Simulation summary

At the optB88-vdW level, In$_3$PAsSb [No. 8] (biaxial ε$_∥$ = +0.75%, (001) plane) shows an E(ε) − E(0) of 0.818 meV/atom and a mean in-plane normal stress in the tension-positive convention of 0.560 GPa.
At the MACE-MPA-0 (machine-learned potential) level, Pb$_2$CoMnY$_2$ [No. 115] shows a bulk modulus K of 56 GPa.